Calculated properties

1. tetragonal SrNiGa3 in I4mm: r²SCAN relative area of the {001} form in the equilibrium morphology 0.0 %
2. AgCd2GaSe4 in I-42m: r2SCAN+rVV10 relative area of the {001} form in the equilibrium morphology 3.8 %
3. tetragonal Nb3P in I-4: r²SCAN relative area of the {001} form in the equilibrium morphology 1.1 %
4. TiPt8 in I4/mmm: r2SCAN+rVV10 relative area of the {001} form in the equilibrium morphology 2.4 %
5. PbGe3 in P-4m2: r2SCAN+rVV10 (remark: with most of the surface rearranged) relative area of the {001} form in the equilibrium morphology 0.5 %
6. K4HfS4 in P42/nmc, face: (0 0 1): r2SCAN+rVV10 relative area of the {001} form in the equilibrium morphology 1.1 %
7. tetragonal La2Sc2O in P4/mmm: r²SCAN relative area of the {001} form in the equilibrium morphology 12.3 %
8. chalcopyrite Ga2SbAs: r2SCAN+rVV10 relative area of the {001} form in the equilibrium morphology 0.0 %
9. tetragonal Sc4TiN4 in I4/m: r²SCAN relative area of the {001} form in the equilibrium morphology 30.6 %
10. tetragonal Na4NpSe5 in I4/m: r²SCAN relative area of the {001} form in the equilibrium morphology 24 %
11. tetragonal SmAuSb2 in P4/nmm: r2SCAN+rVV10 relative area of the {001} form in the equilibrium morphology 6.1 %
12. tetragonal AgCd2AlTe4 in I-42m: r2SCAN+rVV10 relative area of the {001} form in the equilibrium morphology 6.8 %
13. tetragonal PrScSi in I4/mmm: r2SCAN+rVV10 relative area of the {001} form in the equilibrium morphology 31.2 %
14. tetragonal Y5Ni2Bi in I4/mcm: r2SCAN+rVV10 relative area of the {001} form in the equilibrium morphology 18 %
15. tetragonal In2BiAs in I-42d, face: (0 0 1): r²SCAN relative area of the {001} form in the equilibrium morphology 1 %
16. tetragonal AlTiN2 in P4/mmm: r²SCAN relative area of the {001} form in the equilibrium morphology 21.9 %
17. Er5Pt2Bi in I4/mcm: r2SCAN+rVV10 relative area of the {001} form in the equilibrium morphology 19 %
18. tetragonal In2BiSe in I4_1/amd: r2SCAN+rVV10 relative area of the {001} form in the equilibrium morphology 24.3 %
19. rhombohedral CaHf3N4 in R-3m, face: (0 0 1): r²SCAN relative area of the {001} form in the equilibrium morphology 7 %
20. PmAgGa3 in I-4m2: r2SCAN+rVV10 relative area of the {001} form in the equilibrium morphology 0.0 %
21. tetragonal YMnSi in P4/nmm, face: (0 0 1): r2SCAN+rVV10 relative area of the {001} form in the equilibrium morphology 25 %